DFT results

We ran AM05 on Rh2ZnIn in P4/mmm and found that its volume is 14.7 Å³/atom.
When CaInGeH in P3m1, No. 156 is calculated with HSE06 hybrid DFT, the volume is 20.5 Å³/atom.
When MgSc₄Zr intermetallic in P4/mmm, No. 123 is calculated with vdW-DF2, the density of states within about 0.4 eV of the Fermi level is 1.558 states/eV per atom.
We ran HSE06 hybrid DFT on MgZnHf4In6 in C2/m and found that its volume is 21.0 Å³/atom.
When Zr₅Mo intermetallic in C2/m, No. 12 ((001) biaxial strain, ε = +2.4%) is calculated with optB88-vdW, the density of states within about 0.2 eV of the Fermi level is 1.407 states/eV per atom.
We ran BLYP on Sr₉PN₅ in Cm, No. 8 (remark: doubtful: it includes the strain energy of another functional's geometry) and found that its energy of formation is -0.89 eV/atom.
We ran HSE06+D3 on ordered Mg₀.₇₅Cd₀.₂₅At₂ in I4̄2m, No. 121 and found that its volume is 44.9 Å³/atom.
When FeAsTe in P2₁/c, No. 14 (-3% [010] uniaxial strain) is calculated with N12, the energy relative to the unstrained cell is 15.65 meV/atom and the uniaxial stress, positive in tension is -9.883 GPa.
We ran MACE-MPA-0 (machine-learned potential) on V₄FeCo₅Al₂ intermetallic in I4/mmm, No. 139 (remark: doubtful: it relaxed to a cell whose proportions differ from the given one's by over 8%) and found that its energy of formation is -0.28 eV/atom.
When HfPdZn2 in F-43m is calculated with HSE06 hybrid DFT, the density of states within about 0.2 eV of the Fermi level is 0.303 states/eV per atom, the mean Fermi velocity is 6.181 10⁵ m/s, the shear modulus (Hill average) is 31.69 GPa, the Young's modulus (Hill average) is 88.02 GPa, the elastic constant C11 is 145.9 GPa and the elastic constant C12 is 124.6 GPa.
We ran r2SCAN+SOC on InCdBiCl₆ (indium cadmium bismuth chloride) in P312, No. 149 and found that its volume is 31.9 Å³/atom.
We ran evGW0@PBEsol on BaWS₄ (barium tungsten sulfide) in I4₁/a, No. 88 and found that its calculated smallest direct gap is 3.093 eV.
When Ir₂Cd₃ intermetallic in P3̄m1, No. 164 (at the lattice parameters of Ir₂In₃) is calculated with optB88-vdW, the calculated band gap is 0.00 eV.
We ran DFT (PBEsol) on Nb5Zn in P-62m and found that its density of states within about 0.2 eV of the Fermi level is 1.250 states/eV per atom.
We ran r2SCAN meta-GGA on rutile SnO2 in P42/mnm (-1% uniaxial strain along [001]) and found that its mean transverse strain is 0.353 %.
When V₃Si₂Ge₄ in C2, No. 5 is calculated with r2SCAN+rVV10 (remark: doubtful: it includes the strain energy of another functional's geometry), the energy of mixing from VGe2 and VSi2 in the P6222 structure is 28.42 meV/atom.
When Y₃ScO (yttrium scandium oxide) in Pm3̄m, No. 221 is calculated with HISS, the lowest optical phonon at the zone centre (negative if imaginary) is 146.3 cm⁻¹.
When NaMnSe₂ (sodium manganese selenide) in I4̄m2, No. 119 is calculated with DFT-LDA, the density of states within about 0.2 eV of the Fermi level is 0.339 states/eV per atom, the mean Fermi velocity is 3.960 10⁵ m/s, the spin polarisation near the Fermi level is 99.80 % and the largest spin moment on one atom is 4.011 μB.
When La₃Ga₂ intermetallic in I4/mmm, No. 139 ((001) biaxial strain, ε = +1.5%) is calculated with r2SCAN+SOC, the density of states within about 0.2 eV of the Fermi level is 1.138 states/eV per atom, the energy relative to the unstrained cell is 2.158 meV/atom and the mean in-plane stress, positive in tension is 0.693 GPa.
We ran DFT (PBEsol) on Ca₂SnF₈ (calcium tin fluoride) in C2/m, No. 12 and found that its static permittivity is 8.0.
We ran mBEEF on wurtzite beryllium selenide ((112̄0) biaxial strain, ε = -1.5%) and found that its volume is 16.7 Å³/atom.
When HfCrC in P3m1 is calculated with TPSS, the density of states within about 0.2 eV of the Fermi level is 0.560 states/eV per atom, the mean Fermi velocity is 2.617 10⁵ m/s, the spin polarisation near the Fermi level is -32.97 % and the largest spin moment on one atom is 1.738 μB.
When Mg₃ZnZr₄Bi₄ intermetallic in I4mm, No. 107 is calculated with r2SCAN meta-GGA, the lowest optical phonon at the zone centre (negative if imaginary) is 65.35 cm⁻¹.
We ran PET-OMat-S (machine-learned potential) on In7PAs6 in R3m and found that its elastic constant C44 is 23.17 GPa, its Poisson's ratio (Hill average) is 0.272, its Vickers hardness (empirical estimate) is 4.010 GPa, its longitudinal speed of sound in a polycrystal is 4.032 km/s, its transverse speed of sound in a polycrystal is 2.256 km/s and its elastic Debye temperature is 242.8 K.